Calculated properties

r2SCAN+rVV10 run on free-standing (111) slab of polar orthorhombic (Pca21) HfO2 with 8 cation layers, polarization along c, 1 OH⁻ adsorbed on the positive surface and 1 H⁺ on the negative surface per 45 Å² cell (remark: not checked against measurements) finished: mean cation–O bond length for 2-coordinate O on the negatively polarized surface = 2.00 Å, Bader charge averaged over O atoms bound to 2 cations on the face with negative polarization charge = -1.28 e, mean cation–O bond length for 3-coordinate O on the negatively polarized surface = 2.14 Å, Bader charge averaged over O atoms bound to 3 cations on the face with negative polarization charge = -1.33 e, mean cation–O bond length for 4-coordinate O on the negatively polarized surface = 2.17 Å, Bader charge averaged over O atoms bound to 4 cations on the face with negative polarization charge = -1.33 e
r2SCAN+rVV10 run on free-standing (101) slab of polar orthorhombic (Pca21) ZrO2 with 8 cation layers, polar direction [001], 1×2 periodicity, OH⁻/H⁺ adsorbed on the positive/negative surface, 3 of each ion per 74 Å² cell (remark: not checked against measurements) finished: average metal–oxygen bond distance for O bonded to 2 cations at the positively poled surface = 2.06 Å, ⟨q_Bader⟩ of O_2c at the positive polar surface = -1.31 e, average metal–oxygen bond distance for O bonded to 3 cations at the positively poled surface = 2.18 Å, ⟨q_Bader⟩ of O_3c at the positive polar surface = -1.32 e, mean length of the bonds from OH to its 2 coordinating metal ions at the positive polar termination = 2.26 Å, ⟨q_Bader⟩ for OH coordinated by 2 cations on the positive polar face = -0.72 e